Calculations on HfNi2Si2 (I4/mmm) with r²SCAN+SOC + Boltzmann transport (remark: the same calculation in r2SCAN missed its lab check) yield a phonon-limited resistivity at 673 K (along a) of 37.7 μΩ cm, a phonon-limited resistivity at 673 K (along c) of 20.5 μΩ cm and a phonon-limited resistivity at 673 K (averaged over directions) of 29.4 μΩ cm.